Simulation summary

1. lanthanum titanium oxide La7Ti8O24 (space group R32), (11-20)-oriented surface: DFT (r2SCAN) surface energy 1.3 J/m2
2. Be2ZnAs2 (space group P-421m): r²SCANh calculated band gap 1.0 eV
3. MgHfN2 (space group R-3m), temperature: 300, carriers: holes, doping: 19: phonons at Γ and the response to a field (r²SCAN+rVV10) static permittivity, as AMSET was given it 41.2, polar phonon's effective energy 78 meV
4. lead rhodium titanium oxide PbRh2TiO6 (space group C2/m): DFT (r2SCAN) density 6.66 g/cm³, energy above competing phases 82 meV/atom, cohesive energy 5.18 eV/atom
5. hafnium niobium nitride HfNbN3 (space group R-3), wavelength: 355, thickness: 2000, diameter: 80, bias: 5, gap: HSE06, bands: semilocal: a photodiode's simulation (drift-diffusion, with HSE06's gap and AMSET on r²SCAN's bands) photodiode bandwidth 1.56 GHz, quantum efficiency at 355 nm 100 %, bandwidth-efficiency product 1.56 GHz, saturation current density 1256.6 A/cm²
6. Mg3B6C (space group P6/m): DFT (r2SCAN) magnetic moment 0.0 μB/atom
7. HfOS (space group P213): hybrid DFT (HSE06) volume 15 Å³/atom
8. Ga2GeO5 (space group Imm2): DD-r²SCANH with spin-orbit coupling calculated band gap 5.5 eV